Simulation summary

Compound  Space group  System  Method  Remark  Result
BaCdSe2O6  R-3, rhombohedral  -  DFT (PBEsol)  -  elastic tensor component C13 42.07 GPa; elastic tensor component C33 59.19 GPa; elastic tensor component C44 20.22 GPa; Voigt-Reuss-Hill Poisson ratio ν_VRH 0.336; longitudinal wave speed c_L in a polycrystal 4.110 km/s; polycrystalline shear wave velocity 2.042 km/s
CsCaP  P4/nmm, tetragonal  (001)-plane biaxial strain: +1%, cell clamped out of plane  DFT (PBEsol)  -  calculated minimum direct band gap 1.776 eV
AsNO  P32, trigonal  at the lattice parameters of PNO  hybrid DFT (HSE06)  -  calculated E_g 4.39 eV
Ga3Al2AsBi4  Imm2, orthorhombic  -  DFT (r2SCAN)  -  lowest ω_opt(Γ) (< 0 if imaginary) 33.82 cm⁻¹
L12 NiPt3  Pm-3m, cubic  -  DFT (LDA)  without LO-TO splitting  highest optical phonon frequency at Γ 218 cm⁻¹
Ti3Mo2WGe2Si  Amm2, orthorhombic  -  DFT (LDA)  -  cell volume per atom 14.8 Å³/atom
Sr2AgO2Br  R-3m  -  M08-HX  -  calculated minimum direct band gap 6.456 eV
PtAg3  Pm-3m  +1% biaxial strain in the (111) plane  LDA (VWN)  -  near-Fermi-level density of states (DOS, window half-width ≈ 0.2 eV) 0.329 states/eV per atom; average Fermi velocity 8.563 10⁵ m/s
PdPbCl6  R-3m  -  DFT (PBEsol)  doubtful: two programs disagree under PBEsol  one-third of the trace of the high-frequency dielectric tensor 5.893; n_avg (long-wavelength limit, mean over directions) 2.428
ScAu5  F-43m, cubic  -  DFT (PBEsol)  -  bulk elastic modulus 150 GPa
RbCdCl3  P63/mmc  +1.5% biaxial strain in the (10-10) plane  hybrid DFT (HSE06)  -  calculated minimum direct band gap 4.851 eV; elastic strain energy 1.278 meV atom⁻¹; average in-plane normal stress (+ tensile, − compressive) 0.434 GPa
TiNbAl6  C2/m  -  DFT (r2SCAN)  -  cell volume per atom 15.7 Å³/atom